DFT results

[PBEsol] Ga4AlPAs4 in I-4m2, (100) surface, 8.0 Å film: mean distance to the nearest neighbour = 2.408 Å, distance between the film's outermost nuclei = 6.611 Å, shortest distance between two atoms = 2.325 Å
[PBEsol] AlIn₂NSb₂ in I4̄m2, #119, (100) face, slab thickness = 6.2 Å: mean distance to the nearest neighbour = 2.424 Å, distance between the film's outermost nuclei = 5.191 Å, shortest distance between two atoms = 2.132 Å
[PBE] CrB-type BNi, (001) face, slab thickness = 10.4 Å: mean distance to the nearest neighbour = 1.939 Å, distance between the film's outermost nuclei = 8.826 Å, shortest distance between two atoms = 1.779 Å
[r2SCAN] Hg₃S₂Te in P3m1, #156, (112̄0) face, slab thickness = 8.8 Å: mean distance to the nearest neighbour = 2.542 Å, distance between the film's outermost nuclei = 7.672 Å, shortest distance between two atoms = 2.482 Å